First-principles data

WC run on CoAgCu4 (110) in P4mm, t_film = 5.5 Å (remark: doubtful) finished: spin polarisation near the Fermi level = -47.46 %
PBEsol run on La3Rh2In3 in C2/m finished: formation energy = -0.67 eV per atom
HSE06 run on Sr2N2Cl (010) in C2/c, t_film = 6.1 Å finished: work function = 1.46 eV
r²SCAN run on Ba3Pt7Sn2 in C2/m, point defect V_Pt^× (6-fold site), 36-atom host supercell finished: density of states within about 0.4 eV of the Fermi level = 0.405 states/eV per atom